Calculated properties

Within HSE06, a gold-for-silver substitution in SrAgZn<sub>2</sub>In (C2) (1 out of 5) is found to have a ΔE<sub>sub</sub> of -0.81 eV. Within SG4, a zinc-for-platinum substitution in PtPd<sub>3</sub>P (C2/m) (1 out of 6) (remark: doubtful: it includes the strain energy of another functional's geometry) is found to have a ΔE<sub>sub</sub> of -0.17 eV. Within LDA, an indium-for-silicon substitution in barium silicide (P4<sub>3</sub>32) (1 out of 16) (remark: doubtful: it includes the strain energy of another functional's geometry) is found to have a ΔE<sub>sub</sub> of 0.19 eV. Cu substituting for Au in Ca2AuAg (Fm-3m) (1 in 8) was studied in PBEsol, where its ΔE<sub>sub</sub> equals 1.57 eV.